Calculations on trisilylamine adsorbed on bare wurtzite ZnO(10-10) (0.75 intact molecules per nm²) with r2SCAN+rVV10 (remark: at best metastable, as a reacted form is lower in r2SCAN+rVV10) yield a shortest bond from adsorbate H to surface Zn of 1.95 Å, a largest change in Si-H bond length on adsorption of 0.033 Å and a largest change in Si-N bond length on adsorption of -0.020 Å.